Computed values

C2H6 adsorbate on the aluminum-terminated (001) face of θ-CuAl2 / rev-vdW-DF2 (remark: this method missed its lab check on binding energies) / Gibbs free energy change on adsorption (harmonic) at 200 °C and 10 Pa 0.72 eV / Gibbs free energy change on adsorption (harmonic) at 300 °C and 10 Pa 0.90 eV / Gibbs free energy change on adsorption (harmonic) at 400 °C and 10 Pa 1.07 eV
HCl-mediated Si–O bond scission in the SiO2 model cluster Si(OH)2F-OSiH3 in water, 3 further explicit waters, etchant at 1 mol/L, its parts already together, a second alternative to the lowest path found, associative path / r2SCAN-D4/SMD//B3LYP-D4 (remark: this method missed its lab check) / Gibbs free energy barrier at 25 °C (largest rise from the reactants or any preceding minimum) 92.0 kJ/mol
amorphous phase of In-Ga-Zn-O with 1:1:2 cation stoichiometry, O atom (bonded to 1 In and 2 Zn at 1.95 to 2.05 Å), defect-free, melt-quenched sample 6 / r²SCAN (remark: such values missed their lab check; a learned potential made the glass) / ¹⁷O quadrupole coupling C_Q (eQV_zz/h) 5.53 MHz / asymmetry parameter η of the electric field gradient tensor 0.48
clean Ir(111), reaction C5H5* → C5H4* + H* (ligand's decomposition on a metal; following CpH → C5H5* + H), periodic surface cell, 1.02 nm² / rev-vdW-DF2//r2SCAN+rVV10 / Ea 1.20 eV / energy barrier of the reverse step 0.37 eV
SiClCH2CHCH2* → CH2CHCH2* + SiCl* over the Si-terminated (011) facet of RhSi (MnP-type structure, b < a < c) / rev-vdW-DF2 / carbon-silicon distance in the activated complex (bond being broken) 2.52 Å / absolute value of the transition-state imaginary frequency, frozen slab 71 cm^-1 / q_Bader(ads) at the TS -0.29 e / ZPE difference between transition state and initial state -0.02 eV
gas-phase reaction W((CH3)3CN)2(N(CH3)2)2 → WH((CH3)3CN)2(N(CH3)2) + CH3NCH2 / r2SCAN-D4//PBE0-D3(BJ) (remark: not checked against measurements) / 298 K enthalpy of reaction 163.9 kJ/mol
one O2 molecule on free-standing pristine monolayer 1H-MoS2, at its physisorption site / rev-vdW-DF2 on r2SCAN+rVV10 geometries / total spin magnetic moment 2 μ_B
H-transfer step from adsorbed CH2NH2 to the Ru(10-15) surface, CH2NH2* → CHNH2* + H* / r2SCAN+rVV10//rev-vdW-DF2 (remark: not checked against measurements) / reaction energy for separately adsorbed reactants and products -0.06 eV
the gas-phase reaction Si(OMe)3(StBu) → Si(OMe)3(SH) + Me2C=CH2 / r2SCAN-D4//PBE0-D3(BJ) (remark: not checked against measurements) / molar enthalpy of reaction, Δ_rH_m, at 298 K 75.9 kJ/mol
4H-SiC(11-20)/SiO2 interface structure, added C atom (bonded to 1 O at 1.20 Å, 1 C at 1.53 Å and 1 Si at 1.92 Å; 0.8 Å into the amorphous SiO2 from the interface) at interstitial C (charge 0; 0.8 Å into the amorphous SiO2 from the interface) in a stack / r2SCAN ΔSCF on HSE06 geometries (remark: atoms' shifts narrowly missed their lab check; one small model of the interface; atoms move off their sites; includes this model's interface dipole) / C 1s core-level shift relative to the mean binding energy inside defect-free 4H-SiC 3.16 eV
4H-SiC (P63mc), V on C's site, 4H polytype, quasi-cubic (k) C site, charge +3, V relaxed off the site, like an interstitial beside a vacancy, no free-carrier scattering, 1e20 defects/cm³, averaged over directions / HSE06 (partly with r2SCAN force constants) + T-matrix and Boltzmann transport (remark: the same calculation in r2SCAN missed its lab check on dopants that give free carriers; from a small supercell, whose images affect the defect strongly) / LTC at room temperature with the defect modelled solely by its mass difference ΔM 269 W/m·K
amorphous TiO2 with 4.1×10¹⁴ OH/cm², reaction O-H* + RuCpEt(CO)2 → O-Ru(C5H5)(CO)2* + C2H6 (RuCpEt(CO)2 = dicarbonyl(cyclopentadienyl)(ethyl)ruthenium), at a gas pressure of 10 Pa, in a 1.46 nm² simulation cell / transition-state theory on ωB97M-V//r2SCAN+rVV10 (remark: r2SCAN+rVV10 missed its lab check on sticking probabilities; one patch of a glass that a learned potential made) / log10 of the site-normalised net rate (s⁻¹) at 150 °C, parallel reactions not considered -2.4 / log10 of the site-normalised net rate (s⁻¹) at 250 °C, parallel reactions not considered -2.3 / log10 of the site-normalised net rate (s⁻¹) at 350 °C, parallel reactions not considered -2.1 / log10 of the site-normalised net rate (s⁻¹) at 450 °C, parallel reactions not considered -2.0